DFT results

At the r²SCAN level, a (311)-oriented surface of half-Heusler TiRhSn shows a γ_surf of 1.33 J m-2.
At the r²SCAN level, a (101)-oriented surface of GaSiO₃ in I4₁/a, #88 shows a γ_surf of 0.91 J m-2.
According to r²SCAN, a (011)-oriented surface of hafnium gallium nitride (Hf₃GaN) in Cmcm, #63 has a γ_surf of 2.15 J m-2.
At the r²SCAN level, the (331) surface of C15 CaAl2 in Fd-3m shows a γ_surf of 1.00 J m-2.
According to r2SCAN+rVV10, a (111)-oriented surface of Y₃Fe₂Ru₄ intermetallic in P1̄, #2 has a γ_surf of 2.21 J m-2.
At the r2SCAN+rVV10 level, a (101̄)-oriented surface of zinc aluminum telluride (Zn₃Al₂Te₆) in P1, #1 shows a γ_surf of 0.47 J m-2.
According to r2SCAN+U, a (110)-oriented surface of CrSnSbO₆ in P4₂nm, #102 has a γ_surf of 1.43 J m-2.
According to r2SCAN+rVV10, a (101̄0)-oriented surface of Ti₄SiN₃ in P6₃/mmc, #194 has a γ_surf of 1.96 J m-2.
According to r²SCAN, a (010)-oriented surface of lutetium ruthenium oxide (LuRuO₄) in P2₁/c, #14 has a γ_surf of 1.29 J m-2.
According to r²SCAN, a (211)-oriented surface of double perovskite Sr₂CoNbO₆ in Fm3̄m, #225 (non-spin-polarized) has a γ_surf of 1.71 J m-2.
At the r²SCAN level, the (012) surface of Ca5Rh14B10 in Fmmm shows a γ_surf of 1.88 J m-2.
At the r2SCAN+U+rVV10 level, a (111)-oriented surface of copper vanadium oxide (CuV₄O₁₁) in Cm, #8 shows a γ_surf of 0.69 J m-2.
At the r²SCAN level, a (1̄11)-oriented surface of Ga₇Re(BF₄)₈ in P1, #1 shows a γ_surf of 0.07 J m-2.
According to r2SCAN+rVV10, a (0001)-oriented surface of Ca₂PI in R3̄m, #166 has a γ_surf of 0.47 J m-2.
At the r²SCAN level, the (110) surface of La2Ni21B6 in Fm-3m shows a γ_surf of 1.84 J m-2.
At the r²SCAN level, the (110) surface of Bi3InTa4O16 in P2 (remark: perhaps lowered by a distortion) shows a γ_surf of 0.91 J m-2.
At the r2SCAN+rVV10 level, the (111) surface of Eu in Cmme shows a γ_surf of 0.63 J m-2.
At the r²SCAN level, the (11-1) surface of Ag2HgSiSe3S in Cm (remark: perhaps lowered by a distortion) shows a γ_surf of 0.28 J m-2.
At the r²SCAN level, the (021) surface of Sr(N3)2 in Fddd shows a γ_surf of 0.32 J m-2.
According to r²SCAN, a (311)-oriented surface of tantalum nickel nitride (Ta₄Ni₂N) in Fd3̄m, #227 (non-spin-polarized) has a γ_surf of 3.09 J m-2.
At the r²SCAN level, a (010)-oriented surface of TiNbSn intermetallic in Cmcm, #63 shows a γ_surf of 1.03 J m-2.
According to r²SCAN, a (100)-oriented surface of Ag₁₆Cd₈GeSi₇S₃₂ in Cm, #8 has a γ_surf of 0.23 J m-2.
According to r2SCAN+rVV10, a (0001)-oriented surface of Bi₂AsTe in R3̄m, #166 has a γ_surf of 0.36 J m-2.
At the r²SCAN level, a (111)-oriented surface of Cu₂MgSiSeS₃ in Cm, #8 shows a γ_surf of 0.56 J m-2.